Computed values

Within DFT-r2SCAN, SnCoMg₁₄ (space group P6̄m2) is found to have a magnetic moment of 0.0 Bohr magnetons per atom.
Within r²SCAN+U, VNbBa₂O₆ (space group I4/mmm) is found to have a magnetic moment of 0.0 Bohr magnetons per atom.
Within DFT-r2SCAN, PtRb₂FrO₄ (space group Immm) is found to have a magnetic moment of 0.0 Bohr magnetons per atom.
GaZnTiHf (space group I4̄m2) was studied in DFT-r2SCAN, where its magnetic moment equals 0.0 Bohr magnetons per atom.
GaCe₂LiS₅ (space group Cmc2₁) was studied in DFT-r2SCAN, where its magnetic moment equals 0.2 Bohr magnetons per atom.
Within r²SCAN+rVV10, Sn₄USe₇ (space group Cm) is found to have a magnetic moment of 0.2 Bohr magnetons per atom.
Within DFT-r2SCAN, AuCoSb₂ (space group P3̄m1) is found to have a magnetic moment of 0.2 Bohr magnetons per atom.
Within DFT-r2SCAN, Zr4Cu3Zn (space group P4/mmm) is found to have a magnetic moment of 0.3 Bohr magnetons per atom.
Within DFT-r2SCAN, Ta5Mn6Al (space group Immm) is found to have a magnetic moment of 0.1 Bohr magnetons per atom.
Ir₂CrMo (space group P4/mmm) was studied in DFT-r2SCAN, where its magnetic moment equals 0.0 Bohr magnetons per atom.
Within r²SCAN+U, LiMnPO4 (space group Pnma) is found to have a magnetic moment of 0.0 Bohr magnetons per atom.
Ru₂CoYC (space group P4/mmm) was studied in DFT-r2SCAN, where its magnetic moment equals 0.0 Bohr magnetons per atom.
Within DFT-r2SCAN, Nb3Fe5B2 (space group P4/mbm) is found to have a magnetic moment of 0.0 Bohr magnetons per atom.
InRu₂CoSc₄ (space group R3̄m) was studied in DFT-r2SCAN, where its magnetic moment equals 0.0 Bohr magnetons per atom.
Within DFT-r2SCAN, Cu₃Ag₂F₁₀ (space group C2/m) is found to have a magnetic moment of 0.1 Bohr magnetons per atom.
Within r²SCAN+U, MnMgF₄ (space group C2/c) is found to have a magnetic moment of 0.0 Bohr magnetons per atom.
Within r²SCAN+U+rVV10, VPbKCl₆ (space group P312) is found to have a magnetic moment of 0.2 Bohr magnetons per atom.
NpCd₂Tl₃Se₆ (space group C2/m) was studied in r²SCAN+rVV10, where its magnetic moment equals 0.0 Bohr magnetons per atom.
MoCs₃F₆ (space group Fm3̄m) was studied in r²SCAN+U, where its magnetic moment equals 0.3 Bohr magnetons per atom.
Mn₂CrTi (space group Fm3̄m) was studied in DFT-r2SCAN, where its magnetic moment equals 0.2 Bohr magnetons per atom.
FePt5 (space group P4/mmm) was studied in DFT-r2SCAN, where its magnetic moment equals 0.8 Bohr magnetons per atom.
Within r²SCAN+U, V₄OF₁₁ (space group C2) is found to have a magnetic moment of 0.4 Bohr magnetons per atom.
Within DFT-r2SCAN, Pd₁₂CrTi₃ (space group P4/mmm) is found to have a magnetic moment of 0.0 Bohr magnetons per atom.
Ba2Ag2US5 (space group C2/m) was studied in r²SCAN+rVV10, where its magnetic moment equals 0.2 Bohr magnetons per atom.
Within r²SCAN+U, V₃HfO₉ (space group Cc) is found to have a magnetic moment of 0.1 Bohr magnetons per atom.
Sc4ZrPd5 (space group P4/mmm) was studied in DFT-r2SCAN, where its magnetic moment equals 0.1 Bohr magnetons per atom.
Within r²SCAN+U, TaMnBa₂O₆ (space group I4/mmm) is found to have a magnetic moment of 0.0 Bohr magnetons per atom.
SrGe₂F₁₁ (space group Ima2) was studied in DFT-r2SCAN, where its magnetic moment equals 0.0 Bohr magnetons per atom.
RuCo₃La₈ (space group Cm) was studied in DFT-r2SCAN, where its magnetic moment equals 0.0 Bohr magnetons per atom.
Within DFT-r2SCAN, Ga₃InBa₃ (space group C2/m) is found to have a magnetic moment of 0.1 Bohr magnetons per atom.
URbSeS (space group R3m) was studied in r²SCAN+rVV10, where its magnetic moment equals 0.8 Bohr magnetons per atom.
Within DFT-r2SCAN, Ti₂Hf₃Sc (space group P6̄2m) is found to have a magnetic moment of 0.0 Bohr magnetons per atom.